| formula | space group | method | result |
|---|---|---|---|
| Eu$_3$N$_4$O$_3$Ta$_2$ | I4/mmm | PBE | volumetric mass density 9.12 g/cm3; decomposition energy (negative if stable) 60 meV/atom; atomization energy per atom 6.25 eV/atom; DOS at E$_F$ 1.08 per eV per atom |
| LaNiO$_4$Y | Cmc2$_1$ | r²SCAN+U | theoretical band gap E$_g$ 3.25 eV |
| Y7Pt3 | P63mc | r²SCAN | magnetization M 0.25 Bohr magnetons per atom |
| Cs$_7$F$_{11}$Ni$_2$ | I4/mmm | r²SCAN+U | enthalpy of formation -2.74 eV/atom |